{"compound": "ScCu2TaO6", "space_group": "R3, no. 146", "method": "GGA-PBEsol", "remark": "doubtful", "volume [Å³/atom]": 10.8}
{"compound": "Cd2InBiO6", "space_group": "R3", "method": "GGA-PBEsol", "volume [Å³/atom]": 13.4}